According to r2SCAN, hexagonal Al3Hf2Mg (space group P63/mmc) has a G of 80.8 GPa, a Young modulus of 195 GPa, a Poisson's coefficient ν of 0.21, a density of 7.12 g/cm3, a bulk modulus of 111 GPa and an elastic anisotropy index Aᵁ of 0.05.